Simulation summary

Calculations on AlGa₅P₆ (space group Cm, No. 8) with revPBE yield an E_form of -0.46 eV/atom.
With DFT-r2SCAN, we obtain for kesterite ZnAg₂SiSe₄ a shear modulus (VRH average) of 16.00 GPa, a VRH-averaged elastic modulus E of 43.95 GPa, a C11 of 77.35 GPa, a C12 of 50.79 GPa and a C13 of 50.18 GPa.